PtAsF (P3m1)
functional: r2SCAN+rVV10
calculated direct gap Eg,dir: 1.714 eV

GeSi2C2Sn (I-4m2)
functional: WC
electronic DOS in a window of about ±0.2 eV centered on the Fermi energy: 0.129 states/eV per atom